F diffusion along the Σ3 (111)[1-10] symmetric tilt grain boundary in bcc Mo; PBEsol (remark: the same calculation in r2SCAN missed its lab check); energy of the substitutional F above the most stable state of F there 0.30 eV; energy of the interstitial F above the most stable state of F there 0.00 eV
F diffusion in the fcc Al matrix, away from grain boundaries; PBEsol (remark: the same calculation in r2SCAN missed its lab check); energy of the substitutional F above the most stable state of F there 0.00 eV; energy of the pair of substitutional F and a vacancy on Al sites above the most stable state of F there 0.21 eV; energy of the interstitial F above the most stable state of F there 0.15 eV